Computed values

MACE-MPA-0 (machine-learned potential) predicts that Ni substituting for Co in Zr3Co4Ge4 (C2/m) (1 in 12) has a substitution energy of -0.3 eV.